Simulation summary

When RbTe2O6 in #12 is calculated with DFT (r2SCAN), the low-frequency dielectric constant is 20.
We ran DFT (r2SCAN) on LiNbWO6 in #146 and found that its low-frequency dielectric constant is 36.
We ran DFT (r2SCAN) on TaOBr3 in #11 and found that its low-frequency dielectric constant is 23.
When SnSbSeSF in #12 is calculated with HSE06+D3, the low-frequency dielectric constant is 98.
We ran r2SCANh on Sr2MgZn(CN2)4 in #50 and found that its low-frequency dielectric constant is 10.
We ran PBE0 on SrCl2F4 in #70 and found that its low-frequency dielectric constant is 30.
When Sr8Be2GeSi5B4O28 in #81 is calculated with DFT (r2SCAN), the low-frequency dielectric constant is 10.
When ScAl14N15 in #36 is calculated with DFT (r2SCAN), the low-frequency dielectric constant is 9.